[PET-OMat-S (machine-learned potential)] PtNi [R-3m]: average volume per atom = 13 Å³/atom